When orthorhombic TlBa2LaCu2O7 (Pmm2, No. 25) is calculated with r2SCAN+U, the electric field gradient Vzz at La is -11.2 ×10²¹ V/m², the asymmetry parameter of the electric field gradient at La is 0.00, the magnitude of the La quadrupole coupling constant is 55.6 MHz, the highest-frequency La NQR line is 11.9 MHz, the electric field gradient Vzz at Cu is -9.02 ×10²¹ V/m² and the asymmetry parameter of the electric field gradient at Cu is 0.04.

We ran r2SCAN+rVV10 on tetragonal Sn5Te4Se (I4/mmm, No. 139) and found that its rigidity modulus is 31.0 GPa, its E-modulus is 76.3 GPa, its Poisson's ratio (μ) is 0.23, its ρ is 6.38 g/cm^3, its hydrostatic bulk modulus is 47.5 GPa and its elastic anisotropy index Aᵁ is 2.5.